Within MACE-MPA-0 (machine-learned potential), orthorhombic ordered Mg$_{0.2}$Zn$_{0.8}$Se$_{0.2}$Te$_{0.8}$ [Imm2, orthorhombic] (remark: without LO-TO splitting) is found to have a highest zone-center phonon of 251 cm-1. Within DFT-HSE06, orthorhombic Fe$_{2}$BiSbO$_{8}$ [Immm, orthorhombic] (+2.4% uniaxial strain along [100]) (remark: without LO-TO splitting) is found to have a highest zone-center phonon of 739 cm-1.